Compound; Space group; Case; Method; Remark; Result
W3Cu; Pm-3n; -; PBEsol; -; formation energy 0.28 eV per atom
tetragonal ZrCuGe; P4/nmm, #129; -; PBEsol; without LO-TO splitting; highest phonon wavenumber at q = 0 (without LO–TO splitting) 256 cm^-1
tetragonal Mn4GaC; I422, #97; -; r²SCAN; "not the ground state; doubtful; without LO-TO splitting"; highest phonon wavenumber at q = 0 (without LO–TO splitting) 530 cm^-1
orthorhombic ordered Sn0.5Si0.5O2; Cmmm, #65; -; PBEsol; -; volume per atom 9.9 Å³ per atom
orthorhombic Pd3Ga2B; Pmm2, #25; -; HSE06; -; formation energy -0.43 eV per atom
tetragonal Ga2GeTe; I-42d, #122; +3% isotropic strain within the (001) plane; r²SCAN; -; "lattice constant a 6.141 Å; unit-cell edge length c 11.63 Å; mass density 5.146 g/cc; average nearest-neighbor distance 2.542 Å; minimum first-shell coordination distance d_min of Ga 2.462 Å; longest Ga–X distance (X = first-shell neighbor) 2.782 Å"
orthorhombic PtNi2; Cmcm, #63; -; WC; -; theoretical band-gap energy 0.00 eV
monoclinic Cs2BaSn2Te4; C2/m, #12; -; optB88-vdW; -; theoretical minimum direct energy gap 0.628 eV
triclinic ordered Zn0.25Cd0.75SbP; P1, #1; -; PBEsol; -; formation energy 0.00 eV per atom
CaPd3Au2; P6/mmm; -; MS-B86bl; -; electronic DOS in a window of about ±0.2 eV centered on the Fermi energy 0.538 states/eV per atom
rhombohedral LiFeO3; R-3, #148; -; HSE06; -; theoretical band-gap energy 2.82 eV
Au2CuSn; R3m; -1.5% biaxial strain in the (10-10) plane; r²SCAN; -; "electronic DOS in a window of about ±0.2 eV centered on the Fermi energy 0.326 states/eV per atom; mean Fermi speed 9.897 10⁵ m/s; mean biaxial stress (tension positive) -0.147 GPa"